compound  system  functional  remark  result
Σ5 (110)/(7-10)[001] asymmetric tilt grain boundary in bcc W  -  PBEsol + Landauer transport  the same calculation in r2SCAN missed its lab check  area-specific resistance 1.54 fΩ m²; mean probability of electron backscattering into the (110) grain for incidence from that grain 56.7 %; mean probability of electron backscattering into the (7-10) grain for incidence from that grain 60.5 %; Landauer–Büttiker conductance per unit area 0.3819 ×10¹⁵ S/m²
W/Ti3SiN4/W via interface, bcc (110) on both sides, with ≈10 Å of melt-quenched Ti3SiN4  mean of 3 small samples, listed from the bottom up, close-packed rows parallel  r²SCAN + Landauer transport  this method missed its lab check on sharp joins of pure metals; a learned potential made the glass  area-specific resistance 7.10 fΩ m²
Σ55 (756)[11-2] symmetric tilt grain boundary in bcc Mo  -  PBEsol + Landauer transport  the same calculation in r2SCAN missed its lab check  area-specific resistance 0.758 fΩ m²; R̄ 48.6 %; Landauer–Büttiker conductance per unit area 0.6420 ×10¹⁵ S/m²
TiSi2(001)/O/TiSi2(001) sandwich structure (C54 TiSi2, 15.3 O atoms per nm²)  listed from the bottom up, close-packed rows parallel, with a the shortest axis and c the longest  LAK + Landauer transport  the same calculation in r2SCAN missed its lab check on sharp joins of pure metals; an idealized interface; a lower structure may exist  area-specific resistance 10.3 fΩ m²; R̄ 84.8 %; Landauer–Büttiker conductance per unit area 0.08254 ×10¹⁵ S/m²